Task: estimate the DFT-HSE06 result for interstitial H in the GeO₂/Ge(001) interface region (d = 0.3 Å from interface 1 into a-GeO₂, bonding: 1 O (q = +1), 1 Ge (q = -1)) (remark: one site in one model; one charge is only metastable; includes a wider rearrangement of the stack; the H stays a proton, with its electrons on the stack's own atoms; not converged with the cell's size; this method missed its lab check).
Answer: defect level (+1/0) above E_V of germanium 1.20 eV, E_c − E(+1/0), Ge -0.54 eV, (+1/0) charge transition level above the VBM of amorphous GeO₂ 4.75 eV, E_C − E_t (+1/0, a-GeO₂) 0.44 eV, defect level (0/-1) above E_V of germanium -0.09 eV and E_c − E(0/-1), Ge 0.75 eV